DFT results

Calculations on Ca2InAl3P4 (P3m1, trigonal) with HSE yield a computed band gap of 0.8 eV.
With r²SCAN+U fit to orders, mean field, we obtain for MnCl2 (P2/m) (transition: Curie) a mean-field Curie temperature by the fit to orders of 84 K.